According to HSE06, a zirconium-on-hafnium substitution adjacent to a scandium-on-hafnium substitution in o-HfO2 (Pca21) (charge 0, spin 1/2, about C1 symmetry, nucleus: O with 3 Hf at 2.02 to 2.21 Å, 2.59 Å from the atom with the most spin) (remark: the electron may be partly the host's own) has a principal ¹⁷O hyperfine value (smallest in size) of 0.43 MHz, a principal ¹⁷O hyperfine value (middle in size) of 0.67 MHz, a principal ¹⁷O hyperfine value (largest in size) of -39.7 MHz and a core-polarization part of the isotropic ¹⁷O hyperfine coupling of 11.2 MHz.

According to HSE06, a zirconium-on-aluminum substitution adjacent to a calcium-on-aluminum substitution in α-Al2O3 (charge +2, spin 1, about C1 symmetry, nucleus: O with 3 Al at 1.87 to 1.94 Å, 1 O at 2.13 Å and 1 Ca at 2.14 Å, 2.13 Å from the atom with the most spin) has a principal ¹⁷O hyperfine value (smallest in size) of 2.88 MHz, a principal ¹⁷O hyperfine value (middle in size) of 3.00 MHz, a principal ¹⁷O hyperfine value (largest in size) of -107 MHz and a core-polarization part of the isotropic ¹⁷O hyperfine coupling of 30.7 MHz.

At the HSE06 level, Ti on Zr's site next to a vacancy of O in monoclinic ZrO2 (P21/c) (charge 0, spin 1, on the O site with 3 Zr at a mean 2.09 Å, about C1 symmetry, nucleus: O with 4 Zr at 2.13 to 2.36 Å, 4.38 Å from the atom with the most spin) shows a principal ¹⁷O hyperfine value (smallest in size) of -0.90 MHz, a principal ¹⁷O hyperfine value (middle in size) of -1.11 MHz, a principal ¹⁷O hyperfine value (largest in size) of -6.12 MHz and a core-polarization part of the isotropic ¹⁷O hyperfine coupling of 0.84 MHz.